crystal, space group, case, method, remark, result
SrSnHf₂O₆, "P4/mmm, #123", -, r2SCAN, doubtful, hole mass (harmonic mean over directions) 1.536 m_e
HfPd₂Cu, "P4/mmm, #123", -, r2SCAN, -, density 12.10 g/cm³; mean distance to the nearest neighbour 2.709 Å; lattice constant a 3.343 Å; lattice constant c 5.584 Å; shortest distance from Pd to another atom 2.673 Å
LaYO₃, "P3m1, #156", -, MACE-MPA-0 (machine-learned potential), -, volume 15.3 Å³/atom
Ta₂VSnSe₈, "P3m1, #156", "uniaxial strain ∥ [11-20]: -3%, transverse dimensions constant", HSE06, -, net magnetic moment 0.12 μB/atom
Ru₄NiAl₅, "C2/m, #12", -3% [010] uniaxial strain, HSE06, -, "density of states within about 0.2 eV of the Fermi level 0.231 states/eV per atom; energy relative to the unstrained cell 12.40 meV/atom; uniaxial stress, positive in tension -10.23 GPa"
IrPt₂AgO₆, "R3, #146", -, SevenNet-0 (machine-learned potential), -, shear modulus (Hill average) 27.03 GPa; Young's modulus (Hill average) 75.61 GPa; elastic constant C11 186.0 GPa; elastic constant C12 139.5 GPa; elastic constant C13 96.00 GPa; elastic constant C33 131.3 GPa
Ge2H4O2SSe, Pc, -, PBEsol, -, mean electron effective mass 0.68 m_e
ZrCo₅, "F-43m, #216", -, HSEsol, -, density of states within about 0.2 eV of the Fermi level 0.703 states/eV per atom; spin polarisation near the Fermi level -39.60 %; largest spin moment on one atom 1.965 μB